DFT results

We ran a fit to the RPA's screening (on r2SCAN's bands) on defect chalcopyrite mercury gallium selenide and found that its range-separation parameter is 1.19 Å⁻¹.